Computed values

amorphous 4:1:1 indium-gallium-zinc oxide, O atom (bonded to 3 In at 2.07 to 2.13 Å), defect-free, quenched sample 2 / LAK on r2SCAN geometries (remark: such values missed their lab check; a learned potential made the glass) / ¹⁷O quadrupole coupling constant (C_Q): 3.64 MHz
reaction AlH3(N(CH3)3)* → AlH3* + N(CH3)3* on Al-terminated θ-CuAl2(001) precovered with 2.2 dmap per nm², 1.83 nm² cell, dmap: 1-dimethylamino-2-propoxide / r2SCAN+rVV10//rev-vdW-DF2 (remark: the same calculation in rev-vdW-DF2 missed its lab check on clean surfaces' barriers; the surface itself rearranges; no saddle, and the path may rise further) / ΔE$_{max}$ of the proposed path vs. adsorbed reactant: 0.28 eV / E$_{max}$ of the proposed path vs. gas-phase reactant: -0.97 eV